Calculations on the aqueous cleavage of the Si-O bond of Si(CH(CH3)2)(OH)2-OSiH3 (a cluster model of a low-k film or a silane's monolayer) by water (microsolvated by 3 additional waters, in pure water, associative channel) with r2SCAN-D4/SMD//B3LYP-D4 (remark: this method missed its lab check) yield a G_rel of the reactant complex (RC) at 25 °C, with the infinitely separated reactants set to zero of 5.7 kJ mol⁻¹, a ΔG(INT) vs. separated reactants (adduct, 25 °C) of 97.5 kJ mol⁻¹ and a G_rel of the product complex (25 °C, reference: infinitely separated reactants) of 23.0 kJ mol⁻¹.
Calculations on a pair made of an oxygen vacancy and fluorine substituting for oxygen in monoclinic HfO2 (at O sites with 3 Hf neighbors (average 2.08 Å) and 3 Hf neighbors (average 2.08 Å), spin moment 1 μB in the +2 charge state and 0 μB in the +1 charge state, with the +1 charge state in a metastable structure) with HSE06 (remark: the pair isn't bound at some charges; such values missed their lab check) yield a photoluminescence linewidth at 0 K for recombination of a conduction-band electron with the defect in charge state +2 of 0.46 eV.